DFT results

formula, symmetry, system, theory, remark, result
ordered Hf₁.₅Zr₀.₅InC, "P3̄m1, no. 164", ordered P3̄m1 structure with 0% unlike-atom pairs, BEEF-vdW, -, "near-Fermi-level density of states (DOS, window half-width ≈ 0.4 eV) 0.306 states/eV per atom"
CoFe₇B₄, "Amm2, no. 38", under 12 GPa pressure, OFR2, -, "near-Fermi-level density of states (DOS, window half-width ≈ 0.4 eV) 0.750 states/eV per atom; electron spin polarization in an energy window around EF -11.36 %; largest local magnetic moment (spin contribution) 1.932 μ_B"
Ti₃Co₅Al₄, "Pmm2, no. 25", -, TASK, doubtful, "near-Fermi-level density of states (DOS, window half-width ≈ 0.4 eV) 0.519 states/eV per atom; electron spin polarization in an energy window around EF -7.99 %; largest local magnetic moment (spin contribution) 1.286 μ_B"
Hf₂TiTaO₈, "C2/m, no. 12", -, PBEsol, -, "near-Fermi-level density of states (DOS, window half-width ≈ 0.4 eV) 0.319 states/eV per atom; electron spin polarization in an energy window around EF 60.82 %; largest local magnetic moment (spin contribution) 0.691 μ_B"
Fe₄CoNi₁₅, "P4/mmm, no. 123", -, PBEsol, -, "near-Fermi-level density of states (DOS, window half-width ≈ 0.4 eV) 0.991 states/eV per atom; electron spin polarization in an energy window around EF -64.05 %; Voigt–Reuss–Hill shear modulus 109.8 GPa; isotropic Young's modulus in the Voigt–Reuss–Hill (VRH) scheme 283.7 GPa; second-order elastic constant C11 319.5 GPa; second-order elastic constant C12 184.7 GPa"
MgCdY₆Zn₄, "P4/mmm, no. 123", -, PBEsol, -, "near-Fermi-level density of states (DOS, window half-width ≈ 0.4 eV) 0.888 states/eV per atom; Voigt–Reuss–Hill shear modulus 31.72 GPa; isotropic Young's modulus in the Voigt–Reuss–Hill (VRH) scheme 80.81 GPa; second-order elastic constant C11 88.49 GPa; second-order elastic constant C12 45.81 GPa; second-order elastic constant C13 48.11 GPa"
Li5MnPt6, Immm, -, HSE12, not the ground state, "near-Fermi-level density of states (DOS, window half-width ≈ 0.4 eV) 0.227 states/eV per atom; electron spin polarization in an energy window around EF -2.85 %; largest local magnetic moment (spin contribution) 4.426 μ_B"
RbMnC3N3, Fm-3m, on the lattice of CsMnC3N3, LDA, -, "near-Fermi-level density of states (DOS, window half-width ≈ 0.4 eV) 0.245 states/eV per atom; electron spin polarization in an energy window around EF -81.95 %; largest local magnetic moment (spin contribution) 1.353 μ_B"
Cs2NiRhS4, P2/c, -1% uniaxial strain along [010], r2SCAN+rVV10, -, "near-Fermi-level density of states (DOS, window half-width ≈ 0.4 eV) 0.286 states/eV per atom; electron spin polarization in an energy window around EF 92.32 %; largest local magnetic moment (spin contribution) 0.956 μ_B"
Lu₆Se₅, "C2/m, no. 12", (001)-plane biaxial strain: +1.6%, PBEsol, -, "near-Fermi-level density of states (DOS, window half-width ≈ 0.4 eV) 0.534 states/eV per atom; E(ε) − E(0) 3.746 meV atom⁻¹; half-trace of the in-plane stress tensor (compression negative) 1.707 GPa"
Ta₄FeP, "P4/mcc, no. 124", (001)-plane biaxial strain: -1.2%, PBEsol, -, "near-Fermi-level density of states (DOS, window half-width ≈ 0.4 eV) 0.826 states/eV per atom; E(ε) − E(0) 6.072 meV atom⁻¹; half-trace of the in-plane stress tensor (compression negative) -5.328 GPa"
Ti₄GeSSe₉, "Cm, no. 8", in the Sn₄GeSSe₉ lattice, rev-vdW-DF2, -, "near-Fermi-level density of states (DOS, window half-width ≈ 0.4 eV) 0.378 states/eV per atom"